Q: What does r2SCAN meta-GGA give for Ni$_{3}$Sn (Pmmn)?
A: The centre of the filled Ni d states is -1.79 eV.

Q: What does r2SCAN+rVV10 give for Ni$_{2}$TaTe$_{3}$ (P2$_{1}$/m)?
A: The centre of the filled Ni d states is -1.95 eV.

Q: What does r2SCAN meta-GGA give for MgNi3B2 (P6422)?
A: The centre of the filled Ni d states is -2.64 eV.